ωB97X-D3(BJ) gives the abstraction reaction RhF6 + SiCl3 → RhF5 + SiCl3F in the gas phase a Rh–F bond distance (reacting bond, first reactant) of 1.81 Å, a MBO of the reacting Rh–F bond in reactant 1 of 0.90 and a q(Rh) (Hirshfeld, reactant 1) of 1.05 e.